crystal, symmetry, theory, calculated bandgap [eV]
trigonal Fe2 Ru1 Te6, "P-31m, No. 162", hybrid DFT (HSE06), 0.64
HfMo3O8, P63mc, hybrid DFT (HSE06), 2.18
Ba2LaAuO4(O2), Pc, DFT (r2SCAN), 2.58
hexagonal Sn1 Y1 Zn1, "P6_3/mmc, No. 194", DFT (r2SCAN), 0.00